Simulation summary

r2SCAN+rVV10 predicts that monoclinic Rb3Ac2PuTe6 (space group C2/m) has a principal EFG component Vzz at the Ac site of 6.29 ×10²¹ V/m² and an asymmetry parameter η of the Ac EFG tensor of 0.02.